DFT results

With RPBE, we obtain for atomic F adsorbed on θ-TaN(0001), with a full layer of NH in the places of the next N (at an adsorbate coverage of 1.12 per square nanometre) (remark: not checked against measurements; an idealized termination; at best metastable, as a reacted form is lower in r2SCAN+rVV10; a bond of the surface opens) an adsorption energy E$_{ads}$ (negative = exothermic) of -3.38 eV and an energy of adsorption from half an isolated F$_2$ molecule of -2.39 eV.
With RPA@PBEsol//r2SCAN+rVV10, we obtain for SiH$_2$Cl$_2$ adsorption on Si(100)-2×1 with a single Cl on each atom of every dimer (not dissociated, surface concentration 0.85E14 cm-2) (remark: not checked against measurements) an adsorption energy E$_{ads}$ (negative = exothermic) of -0.19 eV.
With vdW-DF2, we obtain for adsorbed CHF$_3$ on the O-terminated TiN(111) surface, where O fully occupies the next N layer and every third O carries one H (not dissociated, surface concentration 1.08E14 cm-2) (remark: not checked against measurements; an idealized termination) an adsorption energy E$_{ads}$ (negative = exothermic) of -0.38 eV.
With r2SCAN+rVV10, we obtain for MoCl5 adsorbed on hydroxylated α-Al2O3(0001), with 15.3 bridging OH per nm² (coverage 0.73 per nm², intact) (remark: not checked against measurements; at best metastable, as a reacted form is lower in r2SCAN+rVV10; a bond of the surface opens) an adsorption energy E$_{ads}$ (negative = exothermic) of -1.08 eV.
With r2SCAN+rVV10, we obtain for EtNH2 adsorbed on amorphous SiO2 with 4.1 OH per nm² (not dissociated, surface concentration 0.69E14 cm-2) (remark: this method missed its lab check; one small patch, and a learned potential made the glass; the surface is metastable, as it has a lower form) an adsorption energy E$_{ads}$ (negative = exothermic) of -1.12 eV.
Calculations on SiH(NMe2)3 adsorbed on fluorinated monoclinic ZrO2(-111), with 18.0 F per nm² (not dissociated, surface concentration 0.75E14 cm-2) with r2SCAN+rVV10 (remark: not checked against measurements; the surface is metastable, as it has a lower form) yield an adsorption energy E$_{ads}$ (negative = exothermic) of -0.93 eV.
Calculations on BH$_3$ adsorbed on the hydroxylated anatase TiO$_2$ (001) surface (4.7 terminal OH nm⁻²) (not dissociated, surface concentration 0.78E14 cm-2) with HSE06-D3//r2SCAN+rVV10 (remark: not checked against measurements; the real surface's reconstruction is left out; counts from the monomer, though the vapour can be largely dimers; at best metastable, as a reacted form is lower in r2SCAN+rVV10) yield an adsorption energy E$_{ads}$ (negative = exothermic) of -1.34 eV.
Calculations on Mo(110) with adsorbed PH$_3$ and no other surface species or termination layer (not dissociated, surface concentration 0.89E14 cm-2) with RPA@PBEsol//r2SCAN+rVV10 (remark: not checked against measurements; at best metastable, as a reacted form is lower in r2SCAN+rVV10) yield an adsorption energy E$_{ads}$ (negative = exothermic) of -0.18 eV.
With ωB97M-V//r2SCAN+rVV10, we obtain for SiH3(NMe2) adsorbed on fluorinated bixbyite In2O3(111), with 3.4 bridging F per nm² (not dissociated, surface concentration 0.56E14 cm-2) (remark: not checked against measurements; at best metastable, as a reacted form is lower in r2SCAN+rVV10; a bond of the surface opens) an adsorption energy E$_{ads}$ (negative = exothermic) of -1.35 eV.
Calculations on CHF3 adsorbed on hydroxylated wurtzite ZnO(10-10), with 3.0 terminal OH, 3.0 bridging OH and 3.0 H2O per nm² (coverage 0.75 per nm², intact) with r2SCAN+rVV10 (remark: not checked against measurements) yield an adsorption energy E$_{ads}$ (negative = exothermic) of -0.36 eV.
With r2SCAN+rVV10//rev-vdW-DF2, we obtain for CO adsorbed on Si-terminated tetragonal MoSi2(112) precovered with 12.1 O per nm² (1.24 nm² cell) (remark: the same calculation in rev-vdW-DF2 missed its lab check on clean surfaces; the surface itself rearranges; the layer has a lower arrangement that the search missed; may include a further rebuilding of the surface) an E$_{ads}$ (negative if bound) of -1.12 eV and a ΔΔE_ads vs. clean surface (positive = weaker binding) of -0.41 eV.
With r2SCAN+rVV10//rev-vdW-DF2, we obtain for CoCp(CO)2 adsorbed on Co/Si-terminated CoSi(100) (remark: the same calculation in rev-vdW-DF2 missed its lab check; the slab's lower magnetic state isn't used) an E$_{ads}$ (negative if bound) of -2.50 eV and an energy of formation from Co(s), CH$_4$(g), H$_2$O(g) and H$_2$(g) of 8.72 eV.